Simulation summary

crystal, space group, theory, magnetization M [Bohr magnetons per atom]
orthorhombic Ni3Pt7B, Cmcm, r2SCAN, 0.39
CaTiO3, R-3, r2SCAN, 0.00